An O atom (neighbours Ga at 1.82 Å (which has 4 O), Ga at 1.87 Å (4 O), In at 2.27 Å (6 O); 2.66 Å from the defect) at an O vacancy (charge +2; the missing O was bonded to 2 Ga and 1 Zn; nearest metals Ga at 2.5 Å, Zn at 2.7 Å, Ga at 2.7 Å, Ga at 2.9 Å and Ga at 3.1 Å) in non-crystalline In–Ga–Zn oxide with [In]:[Ga]:[Zn] = 1:2:1 was studied in HSE06 ΔSCF on r2SCAN geometries (remark: not checked against measurements; a learned potential made the glass; without the cell's charged background, about 0.2 eV higher per unit of positive charge), where its O 1s core-level shift (CLS) from the mean O binding energy in the pristine film equals 0.57 eV.
An O atom (bonded to 3 Al at 1.77 to 1.85 Å; 1.6 Å into the amorphous Al2O3 from the interface) in a stack of amorphous InGaZn$_4$O$_7$ capped with amorphous Al$_2$O$_3$ was studied in PBEsol ΔSCF on HSE06 geometries (remark: atoms' shifts narrowly missed their lab check; one small model of the interface), where its O 1s core-level shift with respect to the mean binding energy in the a-Al$_2$O$_3$ interior equals -0.33 eV, its initial-state O 1s core-level shift with respect to the average line position inside the a-Al$_2$O$_3$ equals -0.36 eV and its final-state contribution to the O 1s core-level shift relative to the mean line inside the amorphous Al$_2$O$_3$ equals 0.03 eV.